Simulation summary

Calculations on SrGe₂O₅ [Pbam] with HSE06, with r2SCAN's spin-orbit correction yield a calculated photodiode band gap of 4.17 eV.